La<sub>8</sub>Ge<sub>3</sub>Se<sub>5</sub> (space group R-3m) by r²SCAN => density of states within about 0.4 eV of the Fermi level 0.286 states/eV per atom
Ag<sub>2</sub>CuAl<sub>2</sub> (space group Imm2), neutral silver antisite on the aluminum site (next to 2 Ag, 6 Al and 4 Cu), supercell of 35 atoms by GGA-PBEsol => density of states within about 0.4 eV of the Fermi level 0.289 states/eV per atom